First-principles data

At the PBEsol level, a neutral Zr monovacancy (11-fold site) in Zr5Zn2Sn intermetallic (Fmmm) (32-atom cell, from the pure elements) shows a formation energy of 2.34 eV.

According to LDA, Nb replacing Mo in H2MoO3Cl2 (Pmn21) (1 in 4) has a total spin magnetic moment of the cell of 0.995 μ_B and a largest local spin magnetic moment μ_spin of 0.464 μ_B.